{"compound": "Ba2SrSc", "space_group": "No. 47", "method": "TM", "atomic volume [A^3/atom]": 45}
{"compound": "Nb5Cu", "space_group": "No. 123", "method": "hybrid DFT (HSE06)", "lowest zone-centre optic mode frequency (negative when imaginary) [cm^-1]": 75.41}